Simulation summary

Sn$_3$Ge$_2$S$_2$Se$_8$ (space group P$\bar{3}$m1, trigonal), point defect Cl$_{\mathrm{S}}$, site fraction 1/6; vdW-DF-cx; density of states within about 0.4 eV of the Fermi energy: 0.356 states/eV per atom
VNICl$_3$ (space group P$\bar{1}$, triclinic); rVV10; average volume per atom: 25.8 Å³/atom